DFT results

r2SCAN+rVV10 run on monoclinic AgHg2InSe4 (#8) finished: E_form = -0.35 eV atom⁻¹
DFT-r2SCAN run on rutile (titania) finished: elastic shear modulus = 121 GPa, elastic modulus = 309 GPa [measured: shear modulus = 111.5 GPa (rutile, polycrystal, 298 K), Young's modulus = 290 GPa (rutile)]
DFT-r2SCAN run on monoclinic SrY2F8 (#12) finished: calculated VBM–CBM gap = 8.50 eV
DFT-r2SCAN run on hexagonal NdVGe3 (21-30) (#194) finished: E_vac − EF = 4.37 eV
diffusion Monte Carlo on cohesion (with LDA's fixed nodes) run on TeBr (C2/m) finished: cohesive energy E_coh from diffusion quantum Monte Carlo = 2.068 eV atom⁻¹
r2SCAN with spin-orbit coupling in second variation run on MnFeCo2 (P4/mmm) finished: orbital contribution μL to the moment of the most magnetic atom in r²SCAN = 0.007 Bohr magnetons
DFT-r2SCAN run on rhombohedral Hf2NiAl3 (#166) finished: calculated VBM–CBM gap = 0.00 eV
DFT-HSE06 run on hexagonal BaZnOSe (#186) finished: calculated VBM–CBM gap = 3.14 eV
r2SCAN+D4 run on orthorhombic ZrGeTe4 (#36) finished: crystallographic density Dx = 6.15 g cm⁻³, E_compound − E_competing phases = -26 meV/atom
DFT-r2SCAN run on hexagonal Nd10In3Te3 (10-12) (#189) finished: E_vac − EF = 3.25 eV
r2SCAN+rVV10 run on orthorhombic K2BeS2 (#72) finished: crystallographic density Dx = 2.18 g cm⁻³, E_compound − E_competing phases = -46 meV/atom, cohesive energy Ec = 3.73 eV atom⁻¹
DFT-r2SCAN run on orthorhombic CsGe3As3 (#62) finished: high-frequency dielectric constant ε∞ (r2SCAN) = 9.90
DFT-r2SCAN run on hexagonal Y2FeRh3 (10-10) (#194) finished: E_vac − EF = 3.33 eV
DFT-r2SCAN run on monoclinic CrTe5 (#10) (remark: the magnetic order is undecided) finished: maximum on-site magnetic moment = 3.06 Bohr magnetons, magnetisation μ0M = 0.00 T, spin polarization ratio at the Fermi energy (absolute value) = 0.00 %, lowest energy among non-FM spin configurations, referenced to FM = -1 meV per magnetic atom
DFT-HSE06 run on Cu2GaAlS4 (I-4) finished: volume = 18.8 Å3/atom
DFT-HSE06 run on Tl3FeO6 (R-3) finished: volume = 13.4 Å3/atom
r2SCAN+D4 run on triclinic P4O7Se (1 1 0) (#2) finished: surface formation energy = 0.14 J/m^2
DFT-r2SCAN run on Ti5Si2C3 (R-3m) finished: E_form = -0.90 eV atom⁻¹
r2SCAN+rVV10 run on trigonal HgPtTeO6 (#163) finished: bulk modulus K = 133 GPa
r2SCAN+rVV10 run on tetragonal Cd4TeSe2S (#121) finished: E_form = -0.68 eV atom⁻¹
r2SCAN+rVV10 run on AgMg2AlTe4 (I-42m) finished: E_form = -0.71 eV atom⁻¹
DFT-r2SCAN run on tetragonal MgAl (#123) finished: volume = 18.8 Å3/atom
DFT-r2SCAN run on hexagonal Er3Co2Ga4 (#174) (remark: 4f moments left out; the magnetic order is undecided) finished: magnetic moment per atom = 0.09 Bohr magnetons per atom
DFT-r2SCAN run on orthorhombic Ba4B2ON4 (#64) finished: bulk modulus K = 59 GPa